First-principles data

compound, space group, system, functional, mean atomic volume [Å³ per atom]
Sc3TiSn2N2, P3m1, -0.8% biaxial strain in the (0001) plane, DFT-r2SCAN, 16.0